Computed values

compound; system; method; remark; Ga 2p3/2 binding energy (referenced to the Fermi level, calibrated to one measured line) [eV]
adsorbate-free Pt(111); "Ga atom (in C2H5Ga; bonded to C, and to 3 Pt of the surface) of reacted GaEt3 (split into C2H5Ga (on Pt) and 2 × C2H5 (on Pt)), coverage 0.94 per nm²"; RPBE ΔSCF on r2SCAN+rVV10 geometries; "its lab check passed, but had no case like this; its calibration, in a metal, may not carry over; other products may be lower"; 1116.22